DFT results

formula	symmetry	case	method	result	experiment
POF	P2₁, No. 4	-	rVV10	electron band mass 1.40 m_e	-
KNaSr₂Cl₆	R3, No. 146	ε_[11-20] = +2.25%, uniaxial	HSEsol	calculated E_g 6.5 eV	-
PtNi2Ge4	R-3m	-	GGA-PBEsol	mean density of states in a window of roughly ±0.2 eV centred on E_F 0.342 states/eV per atom	-
AgSbTe₂ (silver antimony telluride)	Cmmm, No. 65	-	GGA-PBEsol	D_calc 7.539 g cm⁻³; average nearest-neighbor distance ⟨d_NN⟩ 2.934 Å; a-axis length 5.975 Å; cell length b 8.370 Å; cell parameter along the c axis 4.271 Å; minimum pair distance r_min around Ag sites 2.917 Å	AgSbTe2 (Fm-3m): density 7.12 g/cm³ (X-ray density)
VPd₃	Pm-3m, No. 221	ε_[001] = +4.5%, uniaxial	r2SCAN+SOC	highest atom-resolved orbital moment m_L in absolute value 0.023 Bohr magnetons	-
FeRh₂Zn	P4/mmm, No. 123	-	SCAN+rVV10	mean density of states in a window of roughly ±0.2 eV centred on E_F 0.272 states/eV per atom; average Fermi velocity 6.073 10⁵ m/s; spin polarization near E_F 31.48 %; maximum local spin moment 3.371 Bohr magnetons	-
K₂MgCl₂Br₂	I4/mmm, No. 139	-	GGA-PBEsol	electron band mass 0.36 m_e	-
Zn2PbAs3	Cm	-	r²SCAN	mean Pb-site bond distance (CN = 4) 2.709 Å	-